Simulation summary

crystal & symmetry & system & method & remark & lowest optical phonon at the zone centre (negative if imaginary) [cm⁻¹] \\
\hline
WMoS$_4$ & - & atomically thin sheet, uniaxial ε = +0.8% along the shortest lattice translation & DFT-PBEsol & - & 144.3 \\
BiSbSe$_2$Te & R3m & +2.4% biaxial strain parallel to (0001), zero out-of-plane strain & PET-OMAD-S+D3(BJ) (machine-learned potential) & - & 48.77 \\
InTe & P-6m2 & - & PBE+D4 & - & 10.10 \\
WZ gallium(III) arsenide & - & -1.5% [11-20] uniaxial strain & revPBE & - & 59.20 \\
AgAl & Pmmn & +1.2% biaxial strain in the (010) plane & PET-MAD-S 1.6 (machine-learned potential) & - & 93.36 \\
CaPbZr$_2$O$_6$ & I-42m & - & DFT-PBEsol & - & -138.5 \\
SrTiO$_3$ (strontium titanium oxide) & P4mm & - & AM05 & doubtful & -58.30 \\
TaS2 & - & sheet & DFT-PBE & - & 214.0 \\